DFT results

HISS run on barium silicide (C2/m) (remark: doubtful: the average over energy may be far from the value at the Fermi level itself, and can even change the other way) finished: mean density of states in a window of roughly ±0.4 eV centred on E_F = 0.280 states/eV per atom
MACE-MPA-0 (machine-learned potential) run on Pb7S2Se2Te3 (P-1) finished: isotropic shear modulus μ (Hill approximation) = 20.62 GPa, E_VRH = 52.46 GPa, polycrystalline Poisson's ratio ν (Hill average) = 0.272, isotropic aggregate V_P = 2.924 km s⁻¹, aggregate shear-wave velocity V_S = 1.636 km s⁻¹, Debye characteristic temperature from elastic data = 171.4 K
r2SCAN meta-GGA run on AgLa5Mg4 (P4/mmm), Cu on the Ag site (CuAg), 1 in 4 finished: substitution energy E_sub = 0.4 eV
MACE-MPA-0 (machine-learned potential) run on Al2NbHf3C2 (P3m1) finished: isotropic shear modulus μ (Hill approximation) = 92.09 GPa, E_VRH = 228.7 GPa, single-crystal elastic constant C11 = 269.6 GPa, single-crystal elastic constant C12 = 87.08 GPa, single-crystal elastic constant C13 = 89.79 GPa, single-crystal elastic constant C33 = 257.2 GPa